Simulation summary

formula, symmetry, system, functional, result
(001)-oriented Bi₁₇RhMg₁₇LiNa₁₈ surface, "Pm, monoclinic", -, r²SCAN, "E_ad (intact CH₄, r2SCAN) -0.12 eV"
Sc3AsS3, P41, (120) surface, r²SCAN, surface energy 0.70 J m⁻²
Pd₆Sc₂B, "R3̄m, rhombohedral", -, r²SCAN, average volume per atom 15.0 Å3/atom
(112̄0)-oriented ordered OsGe₀.₂₅Si₀.₇₅ surface, "R3̄m, rhombohedral", -, RPBE, energy of carbon adsorption with the revised Perdew–Burke–Ernzerhof (RPBE) functional 2.06 eV